At the PBEsol level, neutral antisite Cu on the Se sublattice (CuSe) in α-CuInSe₂ (32-atom supercell) shows a mean outward shift of the defect site's first shell of neighbours of -0.037 Å and a largest shift of a host atom of 0.396 Å.
At the PBEsol level, a neutral Hf vacancy in HfN [I4/mmm] (under -1% of biaxial strain in the (001) plane, 32-atom cell) shows a mean outward shift of the defect site's first shell of neighbours of 0.040 Å and a largest shift of a host atom of 0.054 Å.
According to PBEsol, neutral antisite Cd on the Zn sublattice (CdZn) (site 2 of 2) in Cd1 O2 Zn1 [P3m1, trigonal] (32-atom supercell) has a mean outward shift of the defect site's first shell of neighbours of 0.166 Å and a largest shift of a host atom of 0.174 Å.
According to PBEsol, a neutral vacant Nb site (VNb) in C3 Nb1 Ta2 [P3̄m1, trigonal] (24-atom supercell) has a mean outward shift of the defect site's first shell of neighbours of 0.026 Å and a largest shift of a host atom of 0.102 Å.
According to PBEsol, a neutral vacant K site (VK) in cubic K₂Sn₂O₃ (28-atom supercell) has a mean outward shift of the defect site's first shell of neighbours of 0.150 Å and a largest shift of a host atom of 0.207 Å.
At the PBE level, a neutral vacant Al site (VAl) (next to 10 Al and 1 Ru) in Al12 Co1 Ru1 [Amm2, orthorhombic] (28-atom supercell) shows a mean outward shift of the defect site's first shell of neighbours of -0.104 Å and a largest shift of a host atom of 0.261 Å.
At the PBEsol level, a neutral vacant O site (VO) (site 6 of 6) in Hg1 O8 S1 Se1 Zn1 [Pm, monoclinic] (24-atom supercell) shows a mean outward shift of the defect site's first shell of neighbours of -0.213 Å and a largest shift of a host atom of 0.499 Å.
According to PBE, neutral antisite Co on the Al sublattice (CoAl) in Al1 Co1 [P2₁3, cubic] (32-atom supercell) has a mean outward shift of the defect site's first shell of neighbours of -0.031 Å and a largest shift of a host atom of 0.079 Å.
At the PBE level, a neutral vacant Ga site (VGa) in Ga4 Mn1 [Im3̄m, cubic] (30-atom supercell) shows a mean outward shift of the defect site's first shell of neighbours of 0.091 Å and a largest shift of a host atom of 0.211 Å.
At the PBEsol level, neutral antisite Se on the S sublattice (SeS) (site 2 of 2) in Pb5 S4 Se1 [C2/m, monoclinic] (30-atom supercell) shows a mean outward shift of the defect site's first shell of neighbours of 0.058 Å and a largest shift of a host atom of 0.059 Å.
According to PBEsol, a neutral Ag vacancy in AgCrS2 [R3m] (28-atom cell) has a mean outward shift of the defect site's first shell of neighbours of 0.006 Å and a largest shift of a host atom of 0.312 Å.
According to PBE+D3(BJ), a neutral vacant In site (VIn) (site 2 of 2) in In1 S1 [P6̄m2, hexagonal] ((0001)-oriented, in-plane biaxial strain of +3%, supercell size 32 atoms) has a mean outward shift of the defect site's first shell of neighbours of 0.129 Å and a largest shift of a host atom of 1.192 Å.
At the PBE level, a neutral vacant O site (VO) (site 3 of 5) in As2 Bi1 O10 Sb1 [P1̄, triclinic] (28-atom supercell) shows a mean outward shift of the defect site's first shell of neighbours of 0.122 Å and a largest shift of a host atom of 0.344 Å.
At the r2SCAN level, neutral antisite Cd on the Zn sublattice (CdZn) (site 1 of 2) in Cd1 Mg3 O6 Zn2 [P3m1, trigonal] (36-atom supercell) shows a mean outward shift of the defect site's first shell of neighbours of 0.187 Å and a largest shift of a host atom of 0.198 Å.
According to PBEsol, a neutral vacant Mo site (VMo) (site 2 of 2) in δ-MoN [P6₃mc, hexagonal] (32-atom supercell) has a mean outward shift of the defect site's first shell of neighbours of 0.000 Å and a largest shift of a host atom of 0.124 Å.
According to r2SCAN, a neutral vacant N site (VN) (site 8 of 8) in Ge3 N8 Si2 Sn1 [Pm, monoclinic] (28-atom supercell) has a mean outward shift of the defect site's first shell of neighbours of -0.074 Å and a largest shift of a host atom of 0.325 Å.